Computed values

formula, space group, system, functional, result
In2BeSiN4, No. 82, -, r²SCAN, V/N 11 Å^3/atom
VO2(B), C2/m, (010) surface, r2SCAN+U, surface energy σ 0.8 J/m²
SnCa7N6, No. 72, -, r²SCAN, V/N 17 Å^3/atom
Zr3BeP2, Pnma, (013) surface, r2SCAN+rVV10, surface energy σ 1.9 J/m²
natisite-type lithium vanadyl silicate, -, -, r2SCAN+U, calculated direct gap Eg^dir 2.34 eV
Mg3CdTe4, P-43m, -, r2SCANh, enthalpy of formation -1.0 eV atom⁻¹
BeZn2O3, No. 36, -, r2SCAN+rVV10, V/N 10 Å^3/atom
calcite-type InBO3, R-3c, -, r2SCAN+rVV10, electron effective mass for density of states calculations 0.46 mₑ; density of states effective mass of holes mdh 6.31 mₑ; minimum interband spacing to the next-higher band over near-edge electron states 3.39 eV; electron effective mass in the lightest direction 0.39 mₑ; maximum directional electron effective mass 0.64 mₑ; absolute CBM offset between spin channels 0.00 eV